Calculated properties

r2SCAN on HSE06 geometries predicts that the H-Ca pair (H(i)–Ca(Al)) in 2H-AlN (charge -1, spin 1/2, about Cs symmetry, nucleus: Al with 4 N at 1.82 to 1.91 Å, 3.91 Å from the atom with the most spin, mean of 2 alike) (remark: this charge is never the stable one) has an e²qQ/h of ²⁷Al of -4.03 MHz and a site spin magnetisation (Voronoi-cell integration) of 0.016 electrons.